bare (110)-oriented tungsten surface, surface W atom (bonded to H and 10 W, and to C of the adsorbate; level with the adsorbate-free surface's top heavy atom; one of 2 alike) beside the adsorbed product of the step SiMe3* → SiMe2* + Me* (earlier: SiMe3(NMe2) dissociates at its bond to NMe2), at a coverage of 0.88/nm²
functional: PBEsol ΔSCF on r²SCAN+rVV10 geometries
remark: its lab check passed, but had no case like this; the product may have lower forms
tungsten 4f7/2 electron binding energy below the Fermi level after calibration against a single experimental peak: 31.26 eV
tungsten 4f7/2 core-electron binding energy shift (ΔCEBE) from the same level in the substrate: -0.13 eV